compound, system, method, result
"TS2 of acidic (H₃O⁺) aqueous hydrolysis of the Si–N bond, Si(NH₂)₂(OH)–NHSiH₃ Si3N4 model cluster", "2 further explicit waters, etchant at 1 mol/L, associative path; at this point: 3 H transfers", B3LYP-D4/C-PCM, Si-N distance (bond to the leaving group) 1.734 Å; magnitude of the imaginary frequency 615 cm-1
second intermediate in Si–N bond cleavage of SiF₃-N(CH₃)₂ (SiCN cluster model) by H₃PO₄ in water, "3 further explicit waters, etchant at 1 mol/L, associative path; at this point: adduct", B3LYP-D4/C-PCM, Si-N distance (bond to the leaving group) 1.962 Å